Calculated properties

Compound; Case; Functional; Remark; net GPC (Ir, 400 °C) [atoms/nm²]
Ir growth on Ir(111) by thermal ALD with alternating Ir(CH2CHCHCH2)Cp and NH3 pulses; doses: 10 Pa for 2 s then 100 Pa for 10 s, with 5 s purges; a mean-field microkinetic model on optB88-vdW//rev-vdW-DF2 (worse than guessing on published processes); "this model missed its lab check; the model has no sink for the precursor's carbon, so any that stays limits growth; no growth of Ir, with solid C favoured; that may be false, as this functional puts deposition too far uphill; not yet steady"; 0.00